| crystal | symmetry | functional | remark | formation energy [eV per atom] | observed |
|---|---|---|---|---|---|
| YGaN2 | P3m1, no. 156 | PBE | - | -0.87 | - |
| MnS2 | Pa-3, no. 205 | PBEsol | - | -0.61 | MnS2 (hauerite, Pa-3): formation enthalpy -223.8 kJ/mol, or -0.7732 eV/atom (298 K) |
| Pd3Zn3SnGe | Pm, no. 6 | MACE-MPA-0 (machine-learned potential) | - | -0.32 | - |
| HgSbTe2 | P-6m2, no. 187 | SevenNet-0 (machine-learned potential) | - | -0.06 | - |
| Pb2HfNbS6 | Pmm2, no. 25 | PBE | - | -0.82 | - |
| Sc2Ba2CuO6 | I4/mmm, no. 139 | r2SCAN | doubtful: it includes the strain energy of another functional's geometry | -2.67 | - |
| Sn7Si3 | R3m, no. 160 | SevenNet-l3i5 (machine-learned potential) | - | 0.11 | - |
| TaVS5 | Pmm2, no. 25 | LDA | - | -0.67 | - |